DFT results

Task: estimate the DFT-r2SCAN result for Li3SrVN3 (R-3).
Answer: mean Bader charge (Li) 0.86 e, mean Bader charge (Sr) 1.48 e, mean Bader charge (V) 1.46 e and mean Bader charge (N) -1.84 e

Q: What does DFT-r2SCAN give for Pd2InTe (P21/c, No. 14)?
A: The mean Bader charge (Pd) is -0.37 e, the mean Bader charge (In) is 0.67 e and the mean Bader charge (Te) is 0.07 e.

Q: What does DFT-r2SCAN give for Y3Mg3IrCuAg (P-6, No. 174)?
A: The mean Bader charge (Y) is 1.55 e, the mean Bader charge (Mg) is 1.28 e, the mean Bader charge (Ir) is -3.43 e, the mean Bader charge (Cu) is -2.96 e and the mean Bader charge (Ag) is -2.10 e.

Task: estimate the r2SCAN+U result for Tl6PuBr8 (P-31m, No. 162).
Answer: mean Bader charge (Tl) 0.67 e, mean Bader charge (Pu) 1.54 e and mean Bader charge (Br) -0.70 e

Q: What does DFT-r2SCAN give for Fe3Rh2Ir6 (P-1)?
A: The mean Bader charge (Fe) is 0.77 e, the mean Bader charge (Rh) is -0.12 e and the mean Bader charge (Ir) is -0.35 e.

Q: What does DFT-r2SCAN give for SnRuS (P21/c, No. 14)?
A: The mean Bader charge (Sn) is 0.61 e, the mean Bader charge (Ru) is 0.01 e and the mean Bader charge (S) is -0.62 e.

Task: estimate the DFT-r2SCAN result for AgAu5 (Amm2, No. 38).
Answer: mean Bader charge (Ag) 0.26 e and mean Bader charge (Au) -0.05 e

Q: What does DFT-r2SCAN give for Ti2PdPtZn4 (P-4m2, No. 115)?
A: The mean Bader charge (Ti) is 1.41 e, the mean Bader charge (Pd) is -1.22 e, the mean Bader charge (Pt) is -1.65 e and the mean Bader charge (Zn) is 0.01 e.